With DFT-r2SCAN, we obtain for InAlS3 in Cm an energy of formation of -1.0 eV per atom. Calculations on In3Sb3P4As2 in Cm with PBE+D3(BJ) (remark: doubtful: it includes the strain energy of another functional's geometry) yield an energy of formation of 0.1 eV per atom. Calculations on PbCaF4 in R-3m with PET-MAD-S 1.6 (machine-learned potential) yield an energy of formation of -3.4 eV per atom. With r²SCAN+rVV10, we obtain for In3Ga4AlSb8 in Pm an energy of formation of -0.2 eV per atom. With DFT-PBE, we obtain for LuTaO4 in Cmmm an energy of formation of -3.2 eV per atom. With DFT-PBEsol, we obtain for Zr2SeTe3 in P3m1 (remark: doubtful: it includes the strain energy of another functional's geometry) an energy of formation of -0.9 eV per atom. Calculations on Lu6AuCd in Pm-3 with PET-MAD-S 1.6 (machine-learned potential) yield an energy of formation of -0.2 eV per atom. With DFT-PBEsol, we obtain for Mg2MoN2Cl in P-6m2 an energy of formation of -0.7 eV per atom. With PET-OMat-S (machine-learned potential), we obtain for YPt4B in P6/mmm an energy of formation of -0.8 eV per atom. With DFT-r2SCAN, we obtain for an isolated sheet of TiPbSe2Te2 an energy of formation of -0.5 eV per atom. Calculations on SnGe4STe4 in R3m with r²SCAN+rVV10 (remark: doubtful: it includes the strain energy of another functional's geometry) yield an energy of formation of -0.1 eV per atom. With DFT-PBE, we obtain for La2InGaO6 in R3 (remark: doubtful: it includes the strain energy of another functional's geometry) an energy of formation of -2.4 eV per atom. With WC, we obtain for β-Ti3Au in Pm-3n an energy of formation of -0.4 eV per atom. With PET-OMAD-S (machine-learned potential), we obtain for AlB3As4 in Imm2 (remark: doubtful: it includes the strain energy of another functional's geometry) an energy of formation of 0.2 eV per atom. With DFT-PBEsol, we obtain for Al5P3As2 in R3m an energy of formation of -0.5 eV per atom. Calculations on BaCaTi2O6 in Imm2 with DFT-PBEsol yield an energy of formation of -3.2 eV per atom. Calculations on W2AlN in P63/mmc with DFT-r2SCAN (remark: doubtful: it includes the strain energy of another functional's geometry) yield an energy of formation of -0.1 eV per atom. Calculations on In3GaP4 in Pmm2 with DFT-PBEsol yield an energy of formation of -0.2 eV per atom. Calculations on Zr3TaTe8 in P2/m with rev-vdW-DF2 (remark: doubtful: it includes the strain energy of another functional's geometry) yield an energy of formation of -0.7 eV per atom. With DFT-PBEsol, we obtain for In2GaAlS5O in Cm an energy of formation of -0.9 eV per atom. Calculations on V2RhCoGe2 in Pmn21 with DFT-PBEsol yield an energy of formation of -0.4 eV per atom. With DFT-PBE, we obtain for SrAu2As2 in P4/nmm an energy of formation of -0.5 eV per atom. Calculations on SnGe in F-43m with AM05+SOC (remark: doubtful: it includes the strain energy of another functional's geometry) yield an energy of formation of 0.0 eV per atom. With PBE+D4, we obtain for InGa5Al2As8 in Cm (remark: doubtful: it includes the strain energy of another functional's geometry) an energy of formation of -0.3 eV per atom.